Computed values

YIn2GaO6 [R3], -2% strain applied along the [1-100] axis by PBE (remark: doubtful) => hole mass (harmonic mean over directions) 1.776 m_e
cubic PbZrO3 by PBE (remark: doubtful) => hole mass (harmonic mean over directions) 1.633 m_e
K2TaNbO6 [P4mm], -0.75% strain applied along the [100] axis by optB88-vdW => hole mass (harmonic mean over directions) 1.481 m_e
wurtz-stannite Li2CdSnS4, +1.2% (001) biaxial strain by LDA => hole mass (harmonic mean over directions) 0.568 m_e
Sn2GeSiO8 [C2], ε_biax = -1.5% in the (001) plane, all other strains zero by PBE (remark: doubtful) => hole mass (harmonic mean over directions) 4.029 m_e
CdSnO3 [C2/m], -1.2% strain applied along the [010] axis by PBE (remark: doubtful) => hole mass (harmonic mean over directions) 1.314 m_e
BaPbSn2O6 [P4/mmm] by WC (remark: doubtful) => hole mass (harmonic mean over directions) 1.545 m_e
TaNbO5 [Pmc21] by r2SCAN (remark: doubtful) => hole mass (harmonic mean over directions) 4.459 m_e
La2YLuO6 [P3m1], +1% uniaxial strain along [0001], other dimensions held by PBE (remark: doubtful) => hole mass (harmonic mean over directions) 1.232 m_e
BaAl2B2O7 [R32] by revPBE+D3 (remark: doubtful) => hole mass (harmonic mean over directions) 4.956 m_e
KScF4 [I-4m2] by PBE+SOC => hole mass (harmonic mean over directions) 4.088 m_e
MgGeSn4O6 [P4mm], P = 1.5 GPa by rev-vdW-DF2 => hole mass (harmonic mean over directions) 1.577 m_e
RbKCuBr4 [I-4m2] by r2SCAN (remark: doubtful) => hole mass (harmonic mean over directions) 1.568 m_e
Sr2SnZrO6 [Fm-3m] by SCAN => hole mass (harmonic mean over directions) 1.218 m_e
PbCaTi2O6 [Pmm2] by r2SCAN (remark: doubtful) => hole mass (harmonic mean over directions) 1.387 m_e
NaNbO3 [Amm2] by WC (remark: doubtful) => hole mass (harmonic mean over directions) 1.593 m_e